rev-vdW-DF2 run on reaction NbF5* + SiI3* → NbF4* + SiFI3* on the Si-terminated NbSi2(10-12) surface (remark: this method missed its lab check; further bonds break past the saddle) finished: reaction barrier referenced to the separately adsorbed reactants = 0.43 eV